Simulation summary

* Al$_2$NP (P3m1, #156): DFT-LDA frequency of the lowest Γ-point optical mode (negative values denote imaginary frequencies) 146.8 cm^-1
* beta-Sn3N4 (P63/m): r2SCAN meta-GGA frequency of the lowest Γ-point optical mode (negative values denote imaginary frequencies) 61.98 cm^-1
* HfN$_5$Ti$_3$V (Cm, #8): MACE-MPA-0 (machine-learned potential) frequency of the lowest Γ-point optical mode (negative values denote imaginary frequencies) 121.6 cm^-1
* N$_2$NbRu (P3m1, #156): MACE-MPA-0 (machine-learned potential) frequency of the lowest Γ-point optical mode (negative values denote imaginary frequencies) 48.78 cm^-1
* ordered Hf$_{0.75}$Zr$_{0.25}$O$_2$ (P$\bar{4}$2m, #111), uniaxial strain ε = -3% along [001]: r2SCAN meta-GGA frequency of the lowest Γ-point optical mode (negative values denote imaginary frequencies) 80.72 cm^-1, orientationally averaged electronic relative permittivity ε$_r$,∞ 4.879, direction-averaged n(0) 2.209, optical anisotropy Δn (n$_e$ − n$_o$) -0.119
* ZnSn3O4 (I4mm), +2% uniaxial strain along [001], other dimensions held: PBE+D3(BJ) frequency of the lowest Γ-point optical mode (negative values denote imaginary frequencies) 80.78 cm^-1, orientationally averaged electronic relative permittivity ε$_r$,∞ 7.190, direction-averaged n(0) 2.681
* MoTiN2 (P-6m2): DFT (PBE) frequency of the lowest Γ-point optical mode (negative values denote imaginary frequencies) 167.5 cm^-1
* Ge$_7$SiSn$_4$ (P3m1, #156): GFN1-xTB (tight binding) frequency of the lowest Γ-point optical mode (negative values denote imaginary frequencies) 17.62 cm^-1
* hcp iridium: PET-MAD-S 1.6 (machine-learned potential) frequency of the lowest Γ-point optical mode (negative values denote imaginary frequencies) 101.0 cm^-1
* CaZrO$_3$ (calcium zirconium oxide) (P3m1, #156), (0001) plane strained biaxially by +2%: DFT-LDA frequency of the lowest Γ-point optical mode (negative values denote imaginary frequencies) 172.2 cm^-1, orientationally averaged electronic relative permittivity ε$_r$,∞ 4.711, direction-averaged n(0) 2.171, optical anisotropy Δn (n$_e$ − n$_o$) -0.070; vs measured: unstrained CaZrO3 (orthorhombic perovskite, Pnma): refractive index = 2.06 (at 589 nm, greatest principal value)
* cubic gallium(III) nitride, (110) plane strained biaxially by -1.2%: DFT (PBEsol) frequency of the lowest Γ-point optical mode (negative values denote imaginary frequencies) 543.6 cm^-1
* zinc blende iron mononitride, (001) biaxial strain, ε$_∥$ = +1.5%, ε$_⊥$ = 0: PET-OMat-S (machine-learned potential) frequency of the lowest Γ-point optical mode (negative values denote imaginary frequencies) 577.9 cm^-1
* IrMoSi (F$\bar{4}$3m, #216), fixed MoCoSi cell: PET-OMat-S (machine-learned potential) frequency of the lowest Γ-point optical mode (negative values denote imaginary frequencies) 313.8 cm^-1
* Ca3ZrHf2O9 (P4/mmm): SevenNet-0 (machine-learned potential) frequency of the lowest Γ-point optical mode (negative values denote imaginary frequencies) -157.9 cm^-1
* gamma-titanium monohydride (P4$_2$/mmc, #131), (001) biaxial strain, ε$_∥$ = +2.4%, ε$_⊥$ = 0: DFT (PBEsol) frequency of the lowest Γ-point optical mode (negative values denote imaginary frequencies) 187.7 cm^-1
* LaNbO4 (I41/a), at 6 GPa: DFT (PBE) frequency of the lowest Γ-point optical mode (negative values denote imaginary frequencies) 82.11 cm^-1
* K$_3$O$_8$Ta (I$\bar{4}$2m, #121), (001) plane strained biaxially by +0.75%: r2SCAN+D3(BJ)-ATM frequency of the lowest Γ-point optical mode (negative values denote imaginary frequencies) 45.47 cm^-1, orientationally averaged electronic relative permittivity ε$_r$,∞ 2.617, direction-averaged n(0) 1.618, optical anisotropy Δn (n$_e$ − n$_o$) 0.022
* Al$_2$Ge$_2$La (P$\bar{3}$m1, #164), (0001) plane strained biaxially by +0.75%: DFT (PBE) frequency of the lowest Γ-point optical mode (negative values denote imaginary frequencies) 92.97 cm^-1
* AlB2-type zirconium boride: revPBE frequency of the lowest Γ-point optical mode (negative values denote imaginary frequencies) 443.8 cm^-1
* Br$_2$CuLi (P4/mmm, #123): DFT (PBE) frequency of the lowest Γ-point optical mode (negative values denote imaginary frequencies) -39.82 cm^-1
* AlBIn$_2$N$_6$Sc$_2$ (Cm, #8): PET-OMat-S (machine-learned potential) frequency of the lowest Γ-point optical mode (negative values denote imaginary frequencies) -42.63 cm^-1
* alpha-quartz silicon dioxide, uniaxial strain ε = +2% along [0001]: DFT (PBE) frequency of the lowest Γ-point optical mode (negative values denote imaginary frequencies) 112.0 cm^-1, orientationally averaged electronic relative permittivity ε$_r$,∞ 2.401, direction-averaged n(0) 1.550, optical anisotropy Δn (n$_e$ − n$_o$) 0.016; vs measured: unstrained SiO2 (quartz (amethyst), P3121): size of the birefringence = 0.009 (single crystal); unstrained SiO2 (quartz, P3121): refractive index = 1.544 (at 589 nm, birefringent); unstrained SiO2 (α-quartz, P3121): electronic permittivity = 2.4
* Ga$_2$NiZn (P$\bar{3}$m1, #164): PET-OMat-S (machine-learned potential) frequency of the lowest Γ-point optical mode (negative values denote imaginary frequencies) 91.54 cm^-1
* ordered InP$_{0.8}$As$_{0.2}$ (Imm2, #44): GFN1-xTB (tight binding) frequency of the lowest Γ-point optical mode (negative values denote imaginary frequencies) 35.70 cm^-1
* marcasite-type RuSb2 (Pnnm), +2.4% biaxial strain in the (001) plane, other dimensions held: vdW-DF-C09 frequency of the lowest Γ-point optical mode (negative values denote imaginary frequencies) 85.90 cm^-1
* CdGeNAs (P3m1), on the lattice of CdGeNSb: PET-OMat-S (machine-learned potential) frequency of the lowest Γ-point optical mode (negative values denote imaginary frequencies) 68.25 cm^-1
* InKSe$_2$ (P$\bar{4}$m2, #115): SevenNet-l3i5 (machine-learned potential) frequency of the lowest Γ-point optical mode (negative values denote imaginary frequencies) 44.45 cm^-1
* Na2TaNbO6 (Pmm2): DFT (PBEsol) frequency of the lowest Γ-point optical mode (negative values denote imaginary frequencies) -71.91 cm^-1, orientationally averaged electronic relative permittivity ε$_r$,∞ 5.334, direction-averaged n(0) 2.309
* AlAs$_2$In$_5$P$_4$ (P3m1, #156): MACE-MPA-0 (machine-learned potential) frequency of the lowest Γ-point optical mode (negative values denote imaginary frequencies) 31.63 cm^-1
* Co$_5$Cu (P$\bar{3}$m1, #164): MACE-MPA-0 (machine-learned potential) frequency of the lowest Γ-point optical mode (negative values denote imaginary frequencies) 69.20 cm^-1
* ordered Sn$_{0.5}$GeSi$_{1.5}$N$_4$ (Pm, #6), uniaxial strain ε = +2% along [001]: DFT (PBE) frequency of the lowest Γ-point optical mode (negative values denote imaginary frequencies) 88.44 cm^-1, orientationally averaged electronic relative permittivity ε$_r$,∞ 5.021, direction-averaged n(0) 2.241
* AlRu$_2$Ta (P4/mmm, #123), strained +1.8% in shear between [100] and [001]: PET-OMat-S (machine-learned potential) frequency of the lowest Γ-point optical mode (negative values denote imaginary frequencies) 126.5 cm^-1